| formula | space group | case | theory | remark | result |
|---|---|---|---|---|---|
| β-Ga2O3 | C2/m | P on O's site, on the O site with 3 Ga neighbours at a mean 1.91 Å, net spin 1 μB at charge 0 and 0 μB at charge -1 | r2SCAN | one charge is never the lowest (negative U); such barriers missed their lab check, and real ones can be far lower | classical capture barrier from the configuration-coordinate curves (electron capture at charge 0) 0.00 eV; Marcus capture barrier (electron capture at charge 0) 0.00 eV |
| beta-Si3N4 | P63/m | P on Si's site, charge -3, P relaxed off the site, like an interstitial beside a vacancy, no free-carrier scattering, 1e20 defects/cm³, averaged over directions | HSE06 (partly with r2SCAN force constants) + T-matrix and Boltzmann transport | the same calculation in r2SCAN missed its lab check on dopants that give free carriers; the defect's scattering is probably a little low; may not be converged in the phonon mesh; this method makes the pure crystal's conductivity far too high; a defect's relative effect may be much too large | reduction of the lattice thermal conductivity at 300 K 59 % |
| a shorted capacitor of wurtzite Al0.67Sc0.33N (0001) between Ti-ended TiN(111) electrodes | - | 8 cation planes thick, ordered alloy with zigzag chains of the rarer cation, rock-salt TiN strained to fit the film, single domain, with 1/3 F added for each outermost cation at its top interface | r2SCAN+rVV10 | not checked against measurements; the electrode is strained by up to 5.6%; an interface reacted; a band edge is near the Fermi level in r2SCAN+rVV10, so carriers may spill into the film; such voltages were far off in lab checks, mostly with the wrong sign | built-in voltage (top electron barrier minus bottom, at zero displacement field) -0.37 V |
| a-InGaZnO (In:Ga:Zn = 3:1:1) | - | 14 Zn atoms, no defects, quench #6 | HSE06 on r2SCAN geometries | such values missed their lab check; a learned potential made the glass | mean size of the quadrupole coupling C_Q of ⁶⁷Zn (over all) 21.6 MHz; mean size of the quadrupole coupling C_Q of ⁶⁷Zn (over the 11 bonded to 4 O) 19.3 MHz |
| GaN(101̄0) surface with one OH on every surface Ga atom and one H on every surface N atom | - | etch step *NH + HI(g) → I (on 1 Ga) + *NH-H (HI splitting its H-I bond), A_cell = 0.99 nm² | r2SCAN+rVV10 | charges from the smooth valence density | total Bader charge of the atoms that came from the gas (after the step, with any gaseous product gone) -0.07 e |
| H adatom on Rh(111) with a preadsorbed methylcyclopentadienyl coverage of 2.5 nm⁻² | - | slab cell with a surface area of 1.57 nm² | r2SCAN+rVV10//rev-vdW-DF2 | the same calculation in rev-vdW-DF2 missed its lab check on clean surfaces; the slab's lower magnetic state isn't used; the clean surface's cell may differ in width | change in adsorption energy from the clean surface (positive if weaker) 0.12 eV |
| wurtzite zinc(II) oxide | P6₃mc | P incorporated on the O sublattice, total magnetic moment 0 μB for q = +5 and 1 μB for q = +4, metastable configuration at q = +5 | HISS + one-dimensional multiphonon theory with HSE06 coupling | it has rearranged away from the named sites; the same atoms are lower as another defect; one charge is never the lowest (negative U); an unsure charge correction; from an extrapolated curve; near or past the s-wave limit, so it only shows fast capture; such values missed their lab check badly, and real capture can be far faster | direct multiphonon capture cross-section at 300 K (electron capture at charge +5) 2.3e-11 cm² |
| cubic boron arsenide | - | interstitial Cl atom, in the q = +1 charge state | PBEsol (partly with r2SCAN force constants) + T-matrix | not checked against measurements; from a small supercell, whose images affect the defect strongly; rough, as an atom is too loosely held to be harmonic | lowest resonant phonon-scattering frequency (sharp or broad, from the scattering phase shifts) 1.7 THz |
| Ir(111) with no preadsorbed species | - | band of the bend of SiH bonded to three Ir (the higher in wavenumber of 2 such; one mode per cell) at the reacting site after the step SiH3* → SiH2* + H* (earlier: SiH4 dissociates at its bond to H), 1.0 nm² per periodic cell | rev-vdW-DF2 | such values missed their lab check in r2SCAN+rVV10; one H had left the Si atom beforehand, which the equation doesn't show; the product may have lower forms | harmonic wavenumber 559 cm-1 |
| the aqueous cleavage of the Si-Si bond of Si(OH)3-Si(SiH3)3 (a cluster model of silicon) by HF | - | 3 further explicit waters, etchant at 1 mol/L, associative path | LC-ωPBE-D3(BJ)/SMD//B3LYP-D4 | this method missed its lab check | Gibbs energy barrier at 25 °C (largest rise from the reactants or any minimum reached first) 70.6 kJ/mol; log10 of the Eyring rate per bond in s⁻¹ (25 °C, 1 mol/L of etchant) 0.4 |
| intermediate of the gas-phase reaction Hf(CH3O)(MeCp)2(CH3) + SiH(NH2)3 → HfH(MeCp)2(CH3) + Si(NH2)3(OCH3) | - | singlet, with both the old and the new bonds; second reactant: a molecular model of a hydride on nitride; surface modeled: silicon nitride | ωB97X-D3(BJ) | - | entropy at 298 K and 1 bar relative to the separated reactants -231.3 J/(mol K); Hf-Si distance (additional bond between the two reactants) 3.11 Å; Hf-Si Mayer bond order (additional bond between the two reactants) 0.23; total Hirshfeld charge on the first reactant's atoms 0.14 e |
| a-InGaZnO (In:Ga:Zn = 4:1:1) | - | O atom (neighbours Ga at 1.92 Å (which has 4 O), In at 2.13 Å (6 O), In at 2.30 Å (6 O), In at 2.34 Å (6 O)), no defects, quench #6, broadening = 1 eV, energy calibrated to expt. ZnO peak | r2SCAN with half a core hole | such values missed their lab check; a learned potential made the glass | onset of the O K-edge absorption (where the cross-section reaches 0.25 Mb) 531.87 eV; centroid of the O K-edge absorption (over 528 to 548 eV) 538.54 eV; peak energy of the O K-edge absorption (1st of 2 peaks) 533.9 eV; peak energy of the O K-edge absorption (2nd of 2 peaks) 538.7 eV |
| Mn ad-cluster of 6 atoms on Cu(100) | - | most stable cluster geometry obtained, surface reaction not included | RPBE | the same calculation in r2SCAN+rVV10 missed its lab check; a larger cell may hold a lower, longer shape | binding energy per atom against isolated adatoms (positive if bound) 0.41 eV; energy to detach one atom as an isolated adatom 0.61 eV; binding energy per atom against free atoms (positive if bound) 2.56 eV; energy to split into adsorbed clusters of 4 and 2 atoms 0.67 eV; energy to split into adsorbed clusters of 3 and 3 atoms 0.88 eV |
| H-covered Si(100)-(2×1) at 1 ML (one H per dimer atom) | - | reaction Si-H* + V(NMe2)4 → Si-V(NMe2)3* + HNMe2 (ligand exchange on a hydrogen-ended surface), in-plane supercell area 1.18 nm² | r2SCAN+rVV10 | not checked against measurements; a lower path may exist | activation barrier (from the adsorbed state) 0.76 eV; transition-state energy (relative to the separated reactants) 0.11 eV; reverse barrier (from the adsorbed products) 0.24 eV; overall barrier (largest rise from any state to a later one, desorption included) 0.76 eV |
| a-InGaZnO (In:Ga:Zn = 2:3:1) | - | O atom (neighbours Ga at 1.85 Å (which has 4 O), Zn at 2.02 Å (4 O), Ga at 2.15 Å (6 O), In at 2.17 Å (5 O); 3.77 Å from the defect) at an O vacancy (charge +2; the missing O was bonded to 1 In, 2 Ga and 1 Zn; nearest metals In at 2.0 Å, Ga at 2.0 Å, Zn at 2.2 Å, Ga at 2.4 Å and Ga at 3.4 Å) | HSE06 ΔSCF on r2SCAN geometries | not checked against measurements; a learned potential made the glass; includes a lasting rearrangement of the glass; without the cell's charged background, about 0.2 eV higher per unit of positive charge | core-level O 1s binding-energy shift (relative to its element's mean in the defect-free film) 0.25 eV |
| aminated monoclinic HfO2(001), with 3.8 bridging NH2 and 3.8 bridging OH per nm² | - | O atom (bonded to C) of intact adsorbed CO2, coverage 0.95 per nm² | r2SCAN on r2SCAN+rVV10 geometries | the surface is metastable, as it has a lower form; at best metastable, as a reacted form is lower | Bader charge of O (ground state) -1.21 e; Bader charge of O (with the core hole, counting its charge) -0.67 e; adsorbate's gain of Bader electrons with the core hole (which overstates the charge transfer) 0.31 |
| reaction Ru(chd)(CO)3* → Ru(CO)3* + chd* on Ru(0001) precovered with 7.5 CO per nm² | - | 1.59 nm² cell, chd: 1,3-cyclohexadiene | rev-vdW-DF2 | this method missed its lab check on clean surfaces' barriers; the barrier may be too high, as the path starts above the reactants' lowest state; the path may rise further; only an estimate, as no saddle converged | activation barrier from the adsorbed reactant 2.63 eV; energy of the transition state relative to the gas-phase reactant -0.76 eV |
| reactant complex of the gas-phase protolysis Si(CH3)2(N(CH3)2)(OCH3) + CH3OH → Si(CH3)(N(CH3)2)(OCH3)2 + CH4 | - | spin-zero state | ωB97X-D3(BJ) | - | H-C distance (bond that the reaction forms) 3.00 Å; H-C Mayer bond order (bond that the reaction forms) 0.00 |
| a-HfAl₂O₅ | - | reaction Hf-O + NH3 → Hf-NH2 + H-O of one molecule with one Hf-O bond, lowest identified by screening such bonds | r2SCAN on r2SCAN+rVV10 geometries | the same calculation in r2SCAN+rVV10 missed its lab check on reaction energies; a learned potential made the glass; the search is unsure in glasses with a metal | reaction energy (from the free gas and the empty glass, negative if favourable) -0.20 eV |
| W(110) with 0.9 F per nm² on its terrace | - | etch step *WF5 + *F → WF6(g) (the W is an adatom, and takes F from the terrace), 1.13 nm² cell | r2SCAN+rVV10 | its electronic state is in doubt; the initial surface has a lower form; the saddle may be that of another motion | zero-point correction to the activation barrier 0.02 eV |
| Co_2/C54-TiSi₂(001) (bare) | - | energetically lowest form found, including reactive binding to the surface | r2SCAN+rVV10 | this method missed its lab check; may include a change of the surface itself; it reacts with the surface, and a lower structure may well be missing; the thin slab distorts; the surface is metastable, as it has a lower form | binding energy per atom against isolated adatoms (positive if bound) 0.01 eV; binding energy per atom against free atoms (positive if bound) 5.32 eV |
| Ti_Si near the interface of SiO₂ with the polar (0001) and (000-1) faces of 4H-SiC | - | 1.3 Å from the SiO₂/4H-SiC(0001̄) interface (C face, interface 2), on the SiC side, site bonded to 4 C | HSE06 | one site in one model; a metastable level; includes a wider rearrangement of the stack; its depth differs with its charge | transition level above valence band of 4H-SiC (-1/-2) 2.38 eV; transition level below conduction band of 4H-SiC (-1/-2) 0.75 eV; transition level above valence band of amorphous SiO2 (-1/-2) 4.75 eV; transition level below conduction band of amorphous SiO2 (-1/-2) 2.72 eV |
| single Bi adatom on θ-TaN(0001) where NH fills every position of the next N | - | - | rev-vdW-DF2 | an idealized termination | distance to the nearest H atom (at the easiest hop's saddle) 1.87 Å; height above the clean surface's outermost atom (at the easiest hop's saddle) 0.90 Å; Bader charge (at the easiest hop's saddle) 1.09 e; magnitude of its Hirshfeld spin moment (at the easiest hop's saddle) 0.00 μB |
| bulk MgF₂ crystal | P42/mnm | etch reaction MgF2(s) + CH3COOH(g) → MgF(CH3COO)(g) + HF(g) | rev-vdW-DF2//r2SCAN+rVV10 | only r2SCAN+rVV10 has a lab check's verdict | overall reaction energy per atom removed 3.41 eV |
| tetragonal copper dialuminide | I4/mcm | randomly distributed Mg_Al substitutional defects, 9% of Al sites, equivalent to 6.2 per 100 total lattice sites, no thermal vibrations, isotropic average | PBEsol + Kubo-Greenwood | - | residual resistivity 11.2 μΩ cm; residual resistivity per defect concentration 1.8 μΩ cm per % of sites |
| hydroxylated α-Al2O3(0001), with 15.3 bridging OH per nm² | - | band of the symmetric Ru-C stretch of CH bonded to two C and Ru (one mode per cell) at the reacting site after the step O-H* + Ru(EtCp)2 → O-Ru(EtCp)* + EtCpH, 1.4 nm² cell | r2SCAN+rVV10 | the product may have lower forms | mean length of the stretching bonds 2.107 Å; Cartesian force constant between the bond's two atoms (along the bond) 8.9 eV/Å² |
| hexagonal tantalum disilicide | P6₂22 | vacancy-mediated Hf diffusion, on the Ta sublattice, in a pair with one Ta vacancy | PBEsol on r2SCAN geometries | not checked against measurements | solute-vacancy binding energy (positive if they attract) 0.10 eV |
| gas-phase reaction Nb(OH)₃Cl₂ + H₂O → Nb(OH)₄Cl + HCl | - | - | PW6B95-D3(BJ)//ωB97X-D3(BJ) | the same calculation in ωB97M-V missed its lab check on transition metals' reaction enthalpies | reaction enthalpy at 298 K 14.8 kJ/mol |
| orthorhombic AsGeSe | Pnna | interstitial O atom, at the chemical-potential limit giving the lowest formation energy, Δμ(O) = -2.69 eV (elemental reference) | r2SCAN+rVV10 with HSE06 band edges | a lower state may be missing; not checked against measurements | formation energy with Fermi level at valence band top (charge +1) 1.38 eV; formation energy with Fermi level at valence band top (charge 0) 1.58 eV; formation energy with Fermi level in mid gap 1.58 eV |
| a Si dangling bond (backed by three O) near the interface of SiO2 on Si0.5Ge0.5(001) strained to Si | - | 3.6 Å into the amorphous SiO2 from interface 2, total charge 0, reaction: Si-Cl + H2O → Si-OH + HCl | HISS | one path at one site in one model; not checked against measurements | energy of the transition state relative to the neutral passivated site alone and H2O in the gas 1.23 eV; energy of the final state relative to the neutral passivated site alone and H2O in the gas -0.24 eV |
| Zr at the coincidence interface of Mo(110) with Si-terminated 3C-SiC(111) | - | one solute atom per 0.84 nm², matched at 6:5 surface cells, rotated by 19.5°, SiC strained by 2.3% and 0.2% | r2SCAN | this method missed its lab check; an idealized interface, with no sites tried inside the SiC | Rice-Wang change in the work of separation per solute atom (negative if embrittling) (solute on the Mo fracture surface) -0.08 eV; change in the work of separation per area (solute on the Mo fracture surface) -0.02 J/m² |
| am-SiO₂ with 4.1 F per nm² of surface | - | ligand transfer F* + Al(C2H5)3 → C2H5* + AlF(C2H5)2, which hands C2H5 to a top Si atom (originally bonded to 3 O and 1 F), 1.45 nm² slab cell | RPBE//r2SCAN+rVV10 | r2SCAN+rVV10 missed its lab check on barriers; a higher saddle may lie on the way; one patch of a glass that a learned potential made; the surface is metastable, as it has a lower form | activation barrier (from the adsorbed state) 0.84 eV; transition-state energy (relative to the separated reactants) 1.49 eV; reverse barrier (from the adsorbed products) 1.43 eV |